Calculated properties

r2SCAN meta-GGA predicts that model 3 of the (Si2O)≡Si• dangling bond near the Si(001)/SiO2 interface (0.7 Å into the Si from interface 2, total charge 0, reaction: Si-H + HF → Si-F + H2) (remark: one path at one site in one model; an end point may not be fully relaxed; not checked against measurements) has a forward barrier of 1.22 eV.

r2SCAN meta-GGA predicts that a pair made of a Zn-on-Ga substitution and a F-on-N substitution in wurtzite GaN [P63mc, #186] (charge -1) (remark: such values missed their lab check, which had only other elements) has an initial-state Ga 2p binding-energy shift from the perfect crystal (one atom 3.9 Å from the defect's centre) of -0.38 eV, an initial-state Ga 2p binding-energy shift from the perfect crystal (one atom 4.0 Å from the defect's centre) of -0.51 eV and an initial-state Ga 2p binding-energy shift from the perfect crystal (one atom 4.2 Å from the defect's centre) of -0.36 eV.

HSE06 hybrid DFT gives a pair made of a Mg-on-Si substitution and an As-on-Si substitution in 4H-SiC [P63mc, #186] (in its lowest form at each charge) (remark: not checked against measurements) a lowest principal value of the elastic dipole (positive if it expands the crystal) (charge +1, Fermi level at the valence band top) of 12.8 eV, a middle principal value of the elastic dipole (positive if it expands the crystal) (charge +1, Fermi level at the valence band top) of 13.2 eV and a highest principal value of the elastic dipole (positive if it expands the crystal) (charge +1, Fermi level at the valence band top) of 14.4 eV.

r2SCAN on HSE06 geometries gives a pair made of a vacant Zn site and an Ag-on-Zn substitution in wurtzite ZnO [P63mc, #186] (charge 0, spin 1/2, about Cs symmetry, nucleus: O with 3 Zn at 2.01 Å, with the most spin) a quadrupole coupling eQVzz/h of ¹⁷O of -7.55 MHz and a net spin on the atom (in its Voronoi cell) of 0.600 electrons.

BEEF-vdW on rescaled rev-vdW-DF2 geometries gives interstitial O in the Cu(111) subsurface (the most weakly bound atom of an adsorbed layer of 9.9 O atoms/nm² (5 per cell), with the others left on the surface, most stable site up to 2.15 Å deep) (remark: the same calculation in rev-vdW-DF2 missed its lab check on pure metals; the layer reconstructs the surface, and other reconstructions may be lower; a host atom moved far off its site; metastable, as a structure with a displaced host atom lies lower; reference state: metastable, as a structure with a displaced host atom lies over 1 eV lower) an energy relative to O on the surface of -0.59 eV.

PBEsol on HSE06 geometries predicts that F on O's site next to F on O's site in cubic Y2O3 [Ia-3] (charge +1, spin 1/2, about C1 symmetry, nucleus: Y with 5 O at 2.21 to 2.35 Å and 1 F at 2.49 Å, 4.07 Å from the atom with the most spin, mean of 2 alike) (remark: hardly checked against measurements for such a metal; this charge is never the stable one; the orbital term is left out, and may be large; the isotropic part lacks core polarization) has an isotropic ⁸⁹Y hyperfine coupling a of -32.4 MHz and an axial ⁸⁹Y hyperfine coupling b (A∥ = a + 2b) of -2.88 MHz.

DFT (PBEsol) gives cation-deficient wurtzite ZnO with 6.25% of cation sites vacant to compensate Sc on 12.5% of cation sites (stress-free, one quasi-random Zn39Sc6O48 cell, uniform polarization reversal through the layered hexagonal structure) (remark: not checked against measurements) a switching barrier of 54.6 meV per formula unit and an energy of the reversed state relative to the start, with the dopants left in place of 16.6 meV per formula unit.

DD-PBE0 on HSE06 geometries predicts that a pair made of a Mg-on-Al substitution and a Ca-on-Al substitution in wurtzite AlN (charge -1, spin 1/2, about Cs symmetry, nucleus: Al with 4 N at 1.89 Å, 4.15 Å from the atom with the most spin, mean of 2 alike) has a quadrupole coupling eQVzz/h of ²⁷Al of 0.92 MHz and a net spin on the atom (in its Voronoi cell) of 0.000 electrons.